With PET-MAD-S 1.6 (machine-learned potential), we obtain for CaLaCuSSe2 (Cmcm) a Hill shear modulus of 26.03 GPa, a VRH-averaged elastic modulus E of 67.00 GPa, a ν (Hill average) of 0.287, a polycrystalline P-wave velocity of 4.183 km/s, a transverse acoustic velocity vT in polycrystalline form of 2.286 km/s and a θD from elastic constants of 263.0 K.

Calculations on CsKLiSb (P2₁/m, monoclinic) with r²SCAN yield a Hill shear modulus of 7.07 GPa, a VRH-averaged elastic modulus E of 18.15 GPa, a ν (Hill average) of 0.283, a polycrystalline P-wave velocity of 2.692 km/s and a transverse acoustic velocity vT in polycrystalline form of 1.481 km/s.

Calculations on LiSr₂CuO₄ (P4/mmm, tetragonal) with N12 yield a Hill shear modulus of 56.71 GPa, a VRH-averaged elastic modulus E of 143.5 GPa, an elastic constant C11 of 247.0 GPa, an elastic constant C12 of 47.21 GPa and an elastic constant C13 of 38.29 GPa.

Calculations on SrMg₂Te₃ (P-3m1, trigonal) with PET-OMat-S (machine-learned potential) yield a Hill shear modulus of 24.15 GPa, a VRH-averaged elastic modulus E of 60.54 GPa, an elastic constant C11 of 70.19 GPa, an elastic constant C12 of 25.33 GPa, an elastic constant C13 of 25.90 GPa and an elastic constant C33 of 73.73 GPa.

Calculations on ordered Sc₄Au₃In₀.₅Ga₀.₅ (C2/m, monoclinic) with PET-OMAD-S (machine-learned potential) yield a Hill shear modulus of 35.55 GPa, a VRH-averaged elastic modulus E of 95.39 GPa, a ν (Hill average) of 0.342, a polycrystalline P-wave velocity of 3.976 km/s, a transverse acoustic velocity vT in polycrystalline form of 1.949 km/s and a θD from elastic constants of 243.6 K.

Calculations on IrRu₃Ge₄ (R3, rhombohedral) with PET-OMat-S (machine-learned potential) yield a Hill shear modulus of 53.69 GPa, a VRH-averaged elastic modulus E of 144.8 GPa, an elastic constant C11 of 250.4 GPa, an elastic constant C12 of 120.0 GPa, an elastic constant C13 of 103.3 GPa and an elastic constant C33 of 282.2 GPa.

Calculations on Ni₂AgPt₄ (Imm2, orthorhombic) with EAM (force field) yield a Hill shear modulus of 61.04 GPa, a VRH-averaged elastic modulus E of 167.6 GPa, a ν (Hill average) of 0.373, a polycrystalline P-wave velocity of 4.190 km/s, a transverse acoustic velocity vT in polycrystalline form of 1.885 km/s and a θD from elastic constants of 263.4 K.

With MACE-MPA-0 (machine-learned potential), we obtain for MnFe₆Al₅ (Cmmm, orthorhombic) a Hill shear modulus of 84.19 GPa, a VRH-averaged elastic modulus E of 209.5 GPa, a ν (Hill average) of 0.244, a polycrystalline P-wave velocity of 6.345 km/s, a transverse acoustic velocity vT in polycrystalline form of 3.692 km/s and a θD from elastic constants of 536.2 K.